Sc2GeSe4 (I41/amd), Pb substituting for Ge, 1 in 4 / r2SCAN+rVV10 / calculated widest gap near the Fermi level 0.773 eV / calculated gap between filled and empty levels 0.773 eV
FeCoNiB3 (Cm, No. 8), neutral missing nickel atom (site 2 of 2), 36-atom supercell, referenced to the pure elements / SevenNet-l3i5 (machine-learned potential) / formation energy 0.84 eV
(010) Ru2PtAl3 surface (Cmmm, No. 65), 12.6 Å thick layer / r2SCAN meta-GGA / density of states within about 0.2 eV of the Fermi level 0.338 states/eV per atom
(0001) Au2Sn3 surface (P63/mmc, No. 194), 6.6 Å thick layer / PET-MAD-S 1.6 (machine-learned potential) / surface energy 0.62 J/m2
SrHgAs2O7 (P-1, No. 2), gallium atom occupying a mercury lattice site, 1/4 substitution / r2SCAN+D3(BJ)-ATM / calculated widest gap near the Fermi level 2.158 eV / calculated gap between filled and empty levels 0.000 eV
Nb7Rh (R-3m, No. 166), neutral missing rhodium atom, 32 atoms/cell / GGA-PBEsol / density of states within about 0.4 eV of the Fermi level 0.976 states/eV per atom
RuCo4Si5 (P4/mmm, No. 123) / r2SCAN meta-GGA / bulk modulus 256 GPa
(110) Hf2VC3 surface (I4/mmm, No. 139), 6.7 Å thick layer / GGA-PBEsol / density of states within about 0.2 eV of the Fermi level 0.327 states/eV per atom